Computed values

| formula | symmetry | system | functional | remark | result |
|---|---|---|---|---|---|
| rhombohedral antimony phosphide | R3m | 2D slab, 1L | PBEsol+D3(BJ) | doubtful | ionisation energy 5.08 eV |
| monoclinic TiMo₃S₇Se | Pm | - | mBEEF | - | near-Fermi-level density of states (DOS, window half-width ≈ 0.4 eV) 0.285 states/eV per atom |